Computed values

With r2SCAN, we obtain for Ni2PtZn (I-4m2) a real permittivity ε′ at 633 nm of -11 and an absorptive part ε<sub>2</sub> of the complex permittivity for 633 nm light of 28.
Calculations on NaSn<sub>2</sub>(PO<sub>4</sub>)<sub>3</sub> (R-3) with r2SCAN yield a theoretical minimum vertical band gap in the presence of SOC of 4.63 eV.
Calculations on Hf<sub>2</sub>TaB<sub>6</sub> (P6/mmm) with r2SCAN yield an electric field gradient V<sub>zz</sub> at Hf of 8.81 ×10²¹ V/m², a η of the EFG at Hf of 0.00, an absolute value of eQV_zz/h at the hafnium nucleus of 718 MHz, a highest Hf NQR frequency of 154 MHz, an electric field gradient V<sub>zz</sub> at Ta of 13.0 ×10²¹ V/m² and a η of the EFG at Ta of 0.00.
With r2SCAN, we obtain for La<sub>2</sub>Cu<sub>2</sub>Zn<sub>3</sub> (C2/m) an absolute value of eQV_zz/h at the copper nucleus of 22.5 MHz and a highest Cu NQR frequency of 11.4 MHz.
With r2SCAN+rVV10 shifted to the HSE06 gap, we obtain for Cs2Ag2TiS4 (P42/mcm) a theoretical optical absorption onset relative to E<sub>g</sub> of 0.62 eV, an optical absorption edge at 10 μm⁻¹ (direct transitions only) of 3.43 eV, a direct absorption coefficient at 589 nm of 0.00 per μm and an ideal solar cell efficiency for a 0.5 μm thick absorber with direct absorption only of 3.7 %.
With r2SCAN, we obtain for Ti<sub>2</sub>Pd<sub>3</sub>Au<sub>6</sub> (C2/m) an ε″ (interband, 0.5 eV) of 63, an ε″ (interband, 0.75 eV) of 45, an ε″ (interband, 1 eV) of 32, an ε″ (interband, 1.25 eV) of 29, an ε″ (interband, 1.5 eV) of 26 and an ε″ (interband, 2 eV) of 26.
With r2SCAN+SOC, we obtain for PbMgGe<sub>2</sub>Cl<sub>8</sub> (P-1) a valence-band spin splitting of 0.00 meV, a spin-splitting parameter α of the valence band of 0.00 eV Å, a conduction-electron spin splitting of 0.00 meV and a conduction-band spin-splitting constant α of 0.00 eV Å.
Calculations on AuGaI<sub>2</sub>Br<sub>2</sub> (P1) with r2SCAN+rVV10 shifted to the HSE06 gap yield a refractive index (589 nm, 24° from c) of 2.03, a refractive index at 589 nm in a direction 39° from the a axis of 2.13 and a refractive index at 589 nm for light polarized at 48° to b of 2.31.